We ran r²SCAN on Rh2HfSi (Cmcm) and found that its ΔEf is -1.0 eV per atom.

When YbFe2O4 (C2/m) is calculated with r2SCAN+U, the distance between the nearest iron and oxygen atoms is 1.92 Å and the distance between the nearest ytterbium and oxygen atoms is 2.26 Å.

When AgC3O5N5 (P21/c) is calculated with r²SCAN, the computed bandgap is 1.5 eV.

When Fe2Al (Cmcm) is calculated with r²SCAN, the shear modulus G is 52.3 GPa, the E-modulus is 140 GPa, the Poisson ratio (ν) is 0.34, the D_calc is 6.18 g/cc, the bulk modulus of elasticity is 145 GPa and the universal anisotropy is 11.

When Gd2P3N7 (P-421m) is calculated with r2SCAN shifted to the HSE06 gap, the refractive index extrapolated to infinite wavelength is 2.16, the high-frequency dielectric constant is 4.66, the refractive index at 589 nm is 2.20, the optical anisotropy Δn in the long-wavelength limit is 0.085, the 589 nm birefringence is 0.093 and the Abbe's number is 41.

We ran r²SCAN on Sc2VAuN (P4/mmm) and found that its distance between the nearest vanadium and nitrogen atoms is 1.96 Å, its distance between the nearest scandium and nitrogen atoms is 2.23 Å and its distance between the nearest scandium and gold atoms is 2.96 Å.

When Na3LaU2Se6 (C2/m) is calculated with r2SCAN+rVV10, the La-site Vzz is 3.50 ×10²¹ V/m², the EFG asymmetry parameter η at the La site is 0.08, the La quadrupolar coupling constant CQ (absolute value) is 17.4 MHz and the highest ν_NQR(La) is 3.74 MHz.

When Na2Cd(SO4)2·4H2O (P21/c) is calculated with r²SCAN, the elastic stiffness C44 is 17.3 GPa, the elastic stiffness C55 is 18.2 GPa, the elastic stiffness C66 is 23.3 GPa, the elastic stiffness C15 is 1.6 GPa, the elastic stiffness C25 is 3.4 GPa and the elastic stiffness C35 is 2.7 GPa.